First-principles data

With DFT (PBEsol), we obtain for Bi3S3Sb [P21/m] (biaxially strained by +1% in the (100) plane) a m_h* (harmonic average over directions) of 0.135 m₀, an E_strained − E_unstrained of 1.216 meV atom⁻¹ and a mean in-plane stress (negative in compression) of 0.720 GPa.